Within DFT (r2SCAN), Ta₃Se₄ (space group #12) is found to have a partial DOS of Ta 5d states at EF per eV and Ta atom of 0.79 and a partial DOS of Se 4p states at EF per eV and Se atom of 0.11.
Ir₂Zr₃Y (space group #26) was studied in DFT (r2SCAN), where its wavelength of the reflectance dip equals 420 nm and its R at the reflectance dip equals 43 %.
Au₂RhSr₆ (space group #14) was studied in DFT (r2SCAN), where its average Bader volume of Sr equals 29.6 Å3, its average Bader volume of Rh equals 46.7 Å3 and its average Bader volume of Au equals 54.5 Å3.
Within DFT (r2SCAN), AlNi₂Ba₂ (space group #15) is found to have an electronic DOS at the Fermi energy of 0.55 per eV per atom.
Within DFT (r2SCAN), Ru₂NiScB (space group #123) is found to have a total magnetic moment per atom of 0.05 μ_B/atom.
KCo(HCO₂)₃ (space group #182) was studied in r²SCAN+U, where its main component Vzz of the EFG tensor at K equals 1.86 ×10²¹ V/m², its electric field gradient asymmetry η at the potassium nucleus equals 0.00, its magnitude of e²qQ/h at the K site equals 2.71 MHz, its K NQR frequency ν_NQR (highest line) equals 1.36 MHz, its main component Vzz of the EFG tensor at Co equals 9.89 ×10²¹ V/m² and its electric field gradient asymmetry η at the cobalt nucleus equals 0.00.
Mo₂PuCsO₈ (space group #164) was studied in r²SCAN+U, where its absolute value of the spin moment μS at the Pu site (SOC included) equals 4.21 Bohr magnetons and its total spin mag. moment incl. SO coupling equals 4.85 μB per formula unit.
Within r²SCAN+U, Ac2MnSnO6 (space group C2/m) is found to have an average Bader volume of Mn of 9.3 Å3, an average Bader volume of Ac of 21.1 Å3, an average Bader volume of Sn of 9.6 Å3 and an average Bader volume of O of 13.3 Å3.
BaMg4Ga2 (space group Cmmm) was studied in DFT (r2SCAN), where its wavelength of the reflectance dip equals 480 nm and its R at the reflectance dip equals 59 %.
Ga₂Au₃Ca (space group #12) was studied in DFT (r2SCAN), where its free-carrier plasma frequency equals 3.81 eV, its √⟨v_F²⟩ equals 5.97 ×10⁵ m/s, its λ × ρ0 equals 21.4 ×10⁻¹⁶ Ω m², its smallest intraband plasma frequency equals 2.96 eV, its maximum plasma energy ħω_p equals 4.58 eV and its figure of merit ρλ along the optimal transport axis equals 14.8 ×10⁻¹⁶ Ω m².
Ca3Pt5Zn6 (space group Pmmn) was studied in DFT (r2SCAN), where its partial DOS of Ca 3d states at EF per eV and Ca atom equals 0.32, its partial DOS of Pt 5d states at EF per eV and Pt atom equals 0.20 and its partial DOS of Zn 3d states at EF per eV and Zn atom equals 0.008.
ZrVBr6 (space group P-31m) was studied in r²SCAN+U+rVV10, where its cell volume per atom equals 30.1 Å³ per atom.